Calculated properties

With r²SCAN + SOC, we obtain for NaTaS6 (Cc) a SOC-induced valence-band spin splitting of 4 meV and a spin splitting of the conduction band of 29 meV. Calculations on Mg2Ga2Se3S2 (P-3m1) with r²SCAN + SOC yield a SOC-induced valence-band spin splitting of 0.00 meV, a spin-splitting parameter α of the valence band of 0.00 eV Å, a spin splitting of the conduction band of 0.00 meV and a CB spin-splitting coefficient α of 0.00 eV Å. With r²SCAN + SOC, we obtain for C9H10ClNO3S (P-1) a SOC-induced valence-band spin splitting of 0.00 meV, a spin-splitting parameter α of the valence band of 0.00 eV Å, a spin splitting of the conduction band of 0.00 meV and a CB spin-splitting coefficient α of 0.00 eV Å. Calculations on K2BeO2 (P2_1/c) with r²SCAN + SOC yield a SOC-induced valence-band spin splitting of 0.00 meV, a spin-splitting parameter α of the valence band of 0.00 eV Å, a spin splitting of the conduction band of 0.00 meV and a CB spin-splitting coefficient α of 0.00 eV Å. With r²SCAN + SOC, we obtain for VOF3 (P2_12_12_1) a SOC-induced valence-band spin splitting of 0.00 meV and a spin splitting of the conduction band of 4 meV. Calculations on C9H18N2O3S (P2_1) with r²SCAN + SOC yield a SOC-induced valence-band spin splitting of 0.00 meV and a spin splitting of the conduction band of 1 meV. With r²SCAN + SOC, we obtain for BaAg2SiSeS3 (Cm) a SOC-induced valence-band spin splitting of 0.00 meV, a spin-splitting parameter α of the valence band of 0.09 eV Å and a spin splitting of the conduction band of 0.00 meV. With r²SCAN + SOC, we obtain for NH4Sn(HPO4)F (Pnma) a SOC-induced valence-band spin splitting of 0.00 meV, a spin-splitting parameter α of the valence band of 0.00 eV Å, a spin splitting of the conduction band of 0.00 meV and a CB spin-splitting coefficient α of 0.00 eV Å. Calculations on Rb2SrBe2H8 (R-3m) with r²SCAN + SOC yield a SOC-induced valence-band spin splitting of 0.00 meV, a spin-splitting parameter α of the valence band of 0.00 eV Å, a spin splitting of the conduction band of 0.00 meV and a CB spin-splitting coefficient α of 0.00 eV Å. Calculations on KRhO2 (R-3m) with r²SCAN + SOC yield a SOC-induced valence-band spin splitting of 0.00 meV, a spin-splitting parameter α of the valence band of 0.00 eV Å, a spin splitting of the conduction band of 0.00 meV and a CB spin-splitting coefficient α of 0.00 eV Å. With r²SCAN + SOC, we obtain for YAgMgF6 (P4_2nm) a SOC-induced valence-band spin splitting of 0.00 meV and a spin splitting of the conduction band of 0.00 meV. With r²SCAN + SOC, we obtain for Ca2HfH8 (Imm2) a SOC-induced valence-band spin splitting of 35 meV, a spin splitting of the conduction band of 18 meV and a CB spin-splitting coefficient α of 0.25 eV Å.